Calculated properties

tetragonal MoSi2 in I4/mmm, no. 139, V_Mo–S complex, S next to 5 Si / r2SCAN / shortest sulfur-silicon distance: 2.08 angstrom / distance from S to the nearest ideal Mo lattice site (vacant): 0.85 angstrom